Computed values

With r2SCAN, we obtain for Pt_i in cubic calcium fluoride (at the lowest point of the migration energy curve) (remark: a rival form or path lies close; not checked against measurements) a lowest principal value of the elastic dipole (positive if it expands the crystal) (charge 0) of 10.6 eV, a middle principal value of the elastic dipole (positive if it expands the crystal) (charge 0) of 16.5 eV and a highest principal value of the elastic dipole (positive if it expands the crystal) (charge 0) of 25.1 eV.